Computed values

intermetallic CuAu$_{3}$ [I4/mmm] by r²SCAN → plasma energy 7.90 eV, root-mean-square Fermi velocity 12.0 ×10⁵ m/s, resistivity–mean free path product (ρλ) 9.89 ×10⁻¹⁶ Ω m², minimum plasma energy ħω_p 7.46 eV, largest principal value of ω$_{p}$ 8.71 eV, resistivity–mean free path product along the best axis 8.22 ×10⁻¹⁶ Ω m²
intermetallic La$_{4}$Ni$_{2}$Sn$_{5}$ [C2/m] by r²SCAN → rigidity modulus 36.4 GPa, Young modulus 92.5 GPa, Poisson's ratio ν 0.27, volumetric mass density 7.29 g/cm3, modulus of hydrostatic compression 67.2 GPa, universal anisotropy index A^U 0.37